DFT results

Calculations on Sr<sub>3</sub>Ga<sub>2</sub>As<sub>4</sub> (space group No. 12) with PET-OMAD-S (machine-learned potential) yield a lowest optical phonon frequency at Γ (imaginary shown as negative) of 51.71 1/cm.
Calculations on K2TeI6 (space group R-3) with optB88-vdW yield a lowest optical phonon frequency at Γ (imaginary shown as negative) of 25.19 1/cm.
With GGA-PBEsol, we obtain for Cs<sub>2</sub>LuScSe<sub>4</sub> (space group No. 166) a lowest optical phonon frequency at Γ (imaginary shown as negative) of 36.05 1/cm.
With SG4, we obtain for Li<sub>2</sub>MgSiS<sub>2</sub>Te<sub>2</sub> (space group No. 5) a lowest optical phonon frequency at Γ (imaginary shown as negative) of 57.52 1/cm.
Calculations on PbHg3S4 (space group P-43m) with BLYP yield a lowest optical phonon frequency at Γ (imaginary shown as negative) of 17.15 1/cm and a linear birefringence (e-ray index minus o-ray index) of 0.000.
With MACE-MPA-0 (machine-learned potential), we obtain for ScAg<sub>5</sub>As (space group No. 123) a lowest optical phonon frequency at Γ (imaginary shown as negative) of 67.19 1/cm.
Calculations on LaAuO3 (space group Ama2) with GGA-PBEsol yield a lowest optical phonon frequency at Γ (imaginary shown as negative) of 92.29 1/cm.
Calculations on Mg<sub>6</sub>TiO<sub>8</sub> (space group No. 225) with r²SCAN yield a lowest optical phonon frequency at Γ (imaginary shown as negative) of 195.8 1/cm.
With GFN1-xTB (tight binding), we obtain for Pt<sub>7</sub>Ag (space group No. 225) a lowest optical phonon frequency at Γ (imaginary shown as negative) of 81.20 1/cm.
Calculations on W<sub>3</sub>ReO<sub>12</sub> (space group No. 8) with PET-OMAD-S (machine-learned potential) yield a lowest optical phonon frequency at Γ (imaginary shown as negative) of -27.83 1/cm.
Calculations on Sc<sub>5</sub>PtAg<sub>4</sub> (space group No. 123) with GGA-PBEsol yield a lowest optical phonon frequency at Γ (imaginary shown as negative) of 47.48 1/cm.
With GGA-PBEsol, we obtain for ScPtAu<sub>7</sub> (space group No. 44) a lowest optical phonon frequency at Γ (imaginary shown as negative) of 66.11 1/cm.
With SevenNet-0 (machine-learned potential), we obtain for Li<sub>2</sub>ZnSiTe<sub>4</sub> (space group No. 1) a lowest optical phonon frequency at Γ (imaginary shown as negative) of 23.87 1/cm.
Calculations on EuAgTeF (space group No. 129) with r²SCAN yield a lowest optical phonon frequency at Γ (imaginary shown as negative) of 47.64 1/cm.
Calculations on AlVO<sub>4</sub> (space group No. 141) with PET-MAD-S 1.6+D3(BJ) (machine-learned potential) yield a lowest optical phonon frequency at Γ (imaginary shown as negative) of 156.7 1/cm.
With MACE-MPA-0 (machine-learned potential), we obtain for Mn4C3O (space group R-3m) a lowest optical phonon frequency at Γ (imaginary shown as negative) of 60.35 1/cm.
With GGA-PBEsol, we obtain for ordered Mg<sub>0.5</sub>Cd<sub>0.25</sub>Zn<sub>0.25</sub>O (space group No. 6) (uniaxially strained by +1.6% along [100]) a lowest optical phonon frequency at Γ (imaginary shown as negative) of 73.32 1/cm, a mean clamped-ion dielectric constant of 4.084 and a n<sub>∞</sub> (orientational average) of 2.021.
With SevenNet-l3i5 (machine-learned potential), we obtain for FePt<sub>2</sub>Ni (space group No. 10) a lowest optical phonon frequency at Γ (imaginary shown as negative) of -33.96 1/cm.
Calculations on CoCuAl (space group No. 216) with PET-OMat-S (machine-learned potential) yield a lowest optical phonon frequency at Γ (imaginary shown as negative) of 209.3 1/cm.
With r²SCAN+D3(BJ), we obtain for C<sub>6</sub>F<sub>4</sub>S<sub>4</sub> (space group No. 14) a lowest optical phonon frequency at Γ (imaginary shown as negative) of 36.36 1/cm.
Calculations on Re2IrNi3Ga2 (space group P-4m2) with DFT-LDA yield a lowest optical phonon frequency at Γ (imaginary shown as negative) of 90.36 1/cm.
Calculations on ErAuAg<sub>4</sub> (space group No. 216) with PET-OMat-S (machine-learned potential) (remark: not the ground state) yield a lowest optical phonon frequency at Γ (imaginary shown as negative) of 11.24 1/cm.
Calculations on AgCu2SbSe4 (space group I-42m) with SevenNet-l3i5 (machine-learned potential) yield a lowest optical phonon frequency at Γ (imaginary shown as negative) of 34.96 1/cm.
With PET-OMat-S (machine-learned potential), we obtain for V<sub>11</sub>Cr (space group No. 65) a lowest optical phonon frequency at Γ (imaginary shown as negative) of 130.2 1/cm.
With GGA-PBEsol, we obtain for LaRhPtSi<sub>2</sub> (space group No. 129) a lowest optical phonon frequency at Γ (imaginary shown as negative) of 86.33 1/cm.
Calculations on Cd8SeS3Te4 (space group C2) with PET-OMat-S (machine-learned potential) yield a lowest optical phonon frequency at Γ (imaginary shown as negative) of 31.61 1/cm.
With GGA-PBEsol, we obtain for ordered Zr<sub>0.5</sub>Ti<sub>0.5</sub>O<sub>2</sub> (space group No. 113) (uniaxial [001] strain of +2%, laterally clamped) a lowest optical phonon frequency at Γ (imaginary shown as negative) of -51.87 1/cm, a mean clamped-ion dielectric constant of 6.446, a n<sub>∞</sub> (orientational average) of 2.539 and a linear birefringence (e-ray index minus o-ray index) of 0.148. Experimentally, Zr0.5Ti0.5O2 (Pbcn) has a refractive index of 2.2 (film, at 500 nm).
With GGA-PBEsol, we obtain for ordered Ga<sub>0.25</sub>Sc<sub>0.5</sub>In<sub>0.25</sub>N (space group No. 10) a lowest optical phonon frequency at Γ (imaginary shown as negative) of 90.80 1/cm, a mean clamped-ion dielectric constant of 9.148 and a n<sub>∞</sub> (orientational average) of 3.025.
With PET-OMat-S (machine-learned potential), we obtain for Ti3Ga4 (space group Immm) a lowest optical phonon frequency at Γ (imaginary shown as negative) of 61.91 1/cm.
Calculations on Ni2AuIn2 (space group P3m1) with HSE yield a lowest optical phonon frequency at Γ (imaginary shown as negative) of 93.74 1/cm.
Calculations on PdAu<sub>6</sub>In<sub>2</sub> (space group No. 12) with SevenNet-l3i5 (machine-learned potential) yield a lowest optical phonon frequency at Γ (imaginary shown as negative) of 31.78 1/cm.
Calculations on Mo2SSe3 (space group P3m1) (+3% biaxial strain in the (0001) plane, other dimensions held) with rev-vdW-DF2 yield a lowest optical phonon frequency at Γ (imaginary shown as negative) of 24.32 1/cm.